Calculated properties

Within the study of adsorption in HSE06 (starting from r2SCAN's structures), the (110) surface of FeO2 (P42/mnm) is found to have an adsorption energy E$_{ads}$ of H$_2$O calculated with the HSE06 hybrid functional of -0.65 eV.